Computed values

[PBEsol] orthorhombic CsRb3C4O4 (Amm2): mean electron effective mass = 0.60 m_e
[EAM (force field)] monoclinic Pd2Cu5 (C2/m): bulk modulus = 127 GPa
[rev-vdW-DF2] TiIrO4, (110) film, about 9 Å thick ({100} on the underlying tetragonal axes): density of states within about 0.2 eV of the Fermi level = 0.510 states/eV per atom
[rVV10] WReS4 (P-1): lowest optical phonon at the zone centre (negative if imaginary) = 48.96 cm⁻¹
[HSE06] Ti4Co7Ge6 (Im-3m), Ga substituting for Ge, 1 in 12: substitution energy = 0.0 eV
[HSE06] ScBr3, selenium-on-bromine substitution in a sheet, 16.7% Se: ionization energy = 7.4 eV
[HSE06] cubic Co2GaGe(110) surface (Fm-3m), 4.0 Å film (remark: doubtful: the cells may be in different spin or electronic states, so their differences needn't come from the stated change): net magnetic moment = 0.8 μB/atom
[SevenNet-l3i5 (machine-learned potential)] orthorhombic Y3IrO (Cmcm): formation energy = -1.5 eV/atom
[PBEsol] tetragonal Fe4CoPd2Ni(110) surface (P4mm), 7.5 Å film: net magnetic moment = 1.8 μB/atom
[vdW-DF2] spinel MnO2(001) surface, 6.0 Å film (remark: not the ground state): net magnetic moment = 1.0 μB/atom
[mBJ] SiN2 (Pa-3): calculated widest gap near the Fermi level = 6.386 eV, calculated gap between filled and empty levels = 6.386 eV
[PBEsol] cubic Mn15FeAl16 (Fm-3m): lattice constant a = 11.65 Å